First-principles data

bare W(110), reaction MoF6 → MoF5* + F* at a full inhibitor layer of butanethiol (bound by BuSH → C4H9S* + ½ H2; 6.1 per nm²), less one molecule per cell,, 1.48 nm² cell, gas at 10 Pa / transition-state theory on optB88-vdW//r2SCAN+rVV10 (remark: not checked against measurements; an unconfirmed saddle; the inhibitors move aside, over an unknown barrier; the product can fall back, so it assumes a further step that takes 1 s; the reference layer relaxed to a lower form; with estimated vibrations) / log10 of the net rate per site in s⁻¹, ignoring competing reactions (250 °C) 4.2 / log10 of the net rate per site in s⁻¹, ignoring competing reactions (400 °C) 3.9 / log10 of the net rate per site in s⁻¹, ignoring competing reactions (550 °C) 3.5
amorphous HfO₂ surface bearing 6.7 OH groups per nm², reaction [C6H6N]* + Hf(NO3)4 → NO3* + [C6H6N]Hf(NO3)3 at a full inhibitor layer of aniline (bound by aniline + OH* → C6H6N* + H2O; 4.2 per nm²), 10 Pa gas pressure, 1.19 nm² cell / transition-state theory on r2SCAN+rVV10 (remark: not checked against measurements; from a constrained structure, not a true saddle; one patch of a glass that a learned potential made; the true top may be higher; with estimated vibrations) / log10 of the net rate per site in s⁻¹, ignoring competing reactions (150 °C) -15.9 / log10 of the net rate per site in s⁻¹, ignoring competing reactions (250 °C) -13.6 / log10 of the net rate per site in s⁻¹, ignoring competing reactions (350 °C) -12.0